According to r2SCAN meta-GGA, an In atom (bonded to 5 O at 2.02 to 2.47 Å) in a-InZnO (In:Zn = 2:1) (quenched sample no. 5, free of defects) (remark: such values missed their lab check, which had only other elements; a learned potential made the glass) has a C_Q(¹¹⁵In) of -440 MHz and an EFG tensor asymmetry of 0.57.
At the r2SCAN meta-GGA level, an In atom (bonded to 6 O; 2.73 Å from the defect) at an O vacancy holding two H (charge +2; as one H on metal and a hydroxyl; the missing O was bonded to 2 In and 1 Zn; nearest metals Zn at 1.9 Å, In at 2.3 Å, In at 2.5 Å, Zn at 2.7 Å and In at 3.4 Å) in amorphous In-Zn oxide (In:Zn = 5:1) (remark: such values missed their lab check, which had only other elements; a learned potential made the glass) shows a C_Q(¹¹⁵In) of 200 MHz and an EFG tensor asymmetry of 0.42.
According to r2SCAN meta-GGA, an In atom (bonded to 6 O; 2.47 Å from the defect) at an O vacancy (charge +2; the missing O was bonded to 4 In; nearest metals In at 2.0 Å, In at 2.3 Å, In at 2.5 Å, In at 2.6 Å and In at 3.1 Å) in amorphous InGaZnO_x (In/Ga/Zn molar ratio 4/1/1) (remark: such values missed their lab check, which had only other elements; a learned potential made the glass; includes a lasting rearrangement of the glass) has a C_Q(¹¹⁵In) of 300 MHz and an EFG tensor asymmetry of 0.47.
At the HSE06 on r2SCAN geometries level, an In atom (bonded to 6 O; 3.86 Å from the defect) at an O vacancy holding one H (charge +1; as H on metal; the missing O was bonded to 1 In and 2 Ga; nearest metals Ga at 1.9 Å, Ga at 2.2 Å, In at 2.8 Å, In at 3.4 Å and In at 3.5 Å) in amorphous InGaZnO_x (In/Ga/Zn molar ratio 3/1/1) (remark: such values missed their lab check, which had only other elements; a learned potential made the glass) shows a C_Q(¹¹⁵In) of -202 MHz.
At the r2SCAN meta-GGA level, an In atom (bonded to 6 O; 2.48 Å from the defect) at an O vacancy (charge +2; the missing O was bonded to 3 In and 1 Ga; nearest metals In at 2.0 Å, In at 2.1 Å, Ga at 2.3 Å, In at 2.5 Å and Ga at 3.3 Å) in amorphous In-Ga oxide (In:Ga = 1:1) (remark: such values missed their lab check, which had only other elements; a learned potential made the glass) shows a C_Q(¹¹⁵In) of -263 MHz and an EFG tensor asymmetry of 0.69.
According to r2SCAN meta-GGA, an In atom (bonded to 5 O; to 6 O without the defect; 2.56 Å from the defect) at an O vacancy (charge +2; the missing O was bonded to 2 In and 2 Zn; nearest metals In at 2.3 Å, In at 2.6 Å, Zn at 2.7 Å, Zn at 3.0 Å and Zn at 3.1 Å) in amorphous InGaZnO_x (In/Ga/Zn molar ratio 2/1/3) (remark: such values missed their lab check, which had only other elements; a learned potential made the glass) has a C_Q(¹¹⁵In) of -241 MHz and an EFG tensor asymmetry of 0.85.
At the r2SCAN meta-GGA level, an In atom (bonded to 6 O at 2.04 to 2.48 Å) in a-InGaO (In:Ga = 2:1) (quenched sample no. 8, free of defects) (remark: such values missed their lab check, which had only other elements; a learned potential made the glass) shows a C_Q(¹¹⁵In) of -188 MHz and an EFG tensor asymmetry of 0.28.
According to r2SCAN meta-GGA, an In atom (bonded to 5 O at 2.12 to 2.20 Å) in amorphous In2O3 (a-In2O3) (quenched sample no. 7, free of defects) (remark: such values missed their lab check, which had only other elements; a learned potential made the glass) has a C_Q(¹¹⁵In) of 293 MHz and an EFG tensor asymmetry of 0.24.
At the r2SCAN meta-GGA level, an In atom (bonded to 5 O; 3.32 Å from the defect) at an O vacancy with one H 2.9 Å away (charge -1; as H on metal; the missing O was bonded to 1 In, 1 Ga and 2 Zn; the metals nearest to the vacant site are Ga at 1.7 Å, In at 1.9 Å, Zn at 2.2 Å, Zn at 2.3 Å and In at 3.6 Å) in amorphous InGaZnO_x (In/Ga/Zn molar ratio 3/2/1) (remark: such values missed their lab check, which had only other elements; a learned potential made the glass; it may ionize in a larger cell; metals trap two of the electrons, and in HSE06 such forms are almost never as stable as charge +1) shows a C_Q(¹¹⁵In) of -158 MHz and an EFG tensor asymmetry of 0.58.
According to r2SCAN meta-GGA, an In atom (bonded to 5 O at 2.09 to 2.32 Å) in a-InZnO (In:Zn = 1:1) (quenched sample no. 5, free of defects) (remark: such values missed their lab check, which had only other elements; a learned potential made the glass) has a C_Q(¹¹⁵In) of -203 MHz and an EFG tensor asymmetry of 0.81.
According to LAK on r2SCAN geometries, an In atom (bonded to 5 O; to 6 O without the defect; 2.38 Å from the defect) at an O vacancy with one H 2.5 Å away (charge -1; as H on metal; the missing O was bonded to 3 In and 1 Ga; the metals nearest to the vacant site are Ga at 1.6 Å, In at 2.1 Å, In at 2.2 Å, In at 2.4 Å and In at 3.6 Å) in amorphous InGaZnO_x (In/Ga/Zn molar ratio 10/1/1) (remark: such values missed their lab check, which had only other elements; a learned potential made the glass; the structure isn't a minimum in HSE06; metals trap two of the electrons, and in HSE06 such forms are almost never as stable as charge +1; the sign means little, as η is near 1) has a C_Q(¹¹⁵In) of 241 MHz.
According to LAK on r2SCAN geometries, an In atom (bonded to 5 O; 2.88 Å from the defect) at interstitial H (charge +1; as a hydroxyl; nearest metals Ga at 2.6 Å, Zn at 2.6 Å, In at 2.7 Å, In at 2.7 Å and In at 2.7 Å) in amorphous InGaZnO_x (In/Ga/Zn molar ratio 2/3/1) (remark: such values missed their lab check, which had only other elements; a learned potential made the glass; the structure isn't a minimum in HSE06; includes a lasting rearrangement of the glass) has a C_Q(¹¹⁵In) of 183 MHz.
At the r2SCAN meta-GGA level, an In atom (bonded to 5 O; 3.78 Å from the defect) at an O vacancy with one H 3.7 Å away (charge +1; as H on metal; the missing O was bonded to 3 In and 1 Zn; the metals nearest to the vacant site are Zn at 1.6 Å, In at 2.1 Å, In at 2.6 Å, Zn at 3.0 Å and In at 3.0 Å) in amorphous In-Ga-Zn oxide (In:Ga:Zn = 5:1:3) (remark: such values missed their lab check, which had only other elements; a learned potential made the glass) shows a C_Q(¹¹⁵In) of -219 MHz and an EFG tensor asymmetry of 0.36.
At the r2SCAN meta-GGA level, an In atom (bonded to 6 O; 3.69 Å from the defect) at interstitial H (charge +1; as a hydroxyl; nearest metals Ga at 2.5 Å, In at 2.5 Å, In at 2.6 Å, In at 2.6 Å and In at 3.1 Å) in a-InGaO (In:Ga = 3:1) (remark: such values missed their lab check, which had only other elements; a learned potential made the glass) shows a C_Q(¹¹⁵In) of 112 MHz and an EFG tensor asymmetry of 0.81.
According to r2SCAN meta-GGA, an In atom (bonded to 6 O; 3.95 Å from the defect) at an O vacancy holding one H (charge -1; as H on metal; the missing O was bonded to 3 In and 1 Ga; nearest metals In at 2.2 Å, In at 2.6 Å, Ga at 2.7 Å, In at 2.8 Å and In at 3.3 Å) in amorphous InGaZnO_x (In/Ga/Zn molar ratio 5/1/6) (remark: such values missed their lab check, which had only other elements; a learned potential made the glass; it may ionize in a larger cell; metals trap two of the electrons, and in HSE06 such forms are almost never as stable as charge +1) has a C_Q(¹¹⁵In) of -188 MHz and an EFG tensor asymmetry of 0.86.
According to r2SCAN meta-GGA, an In atom (bonded to 6 O at 2.10 to 2.38 Å) in a-InGaO (In:Ga = 1:2) (quenched sample no. 8, free of defects) (remark: such values missed their lab check, which had only other elements; a learned potential made the glass) has a C_Q(¹¹⁵In) of 282 MHz and an EFG tensor asymmetry of 0.64.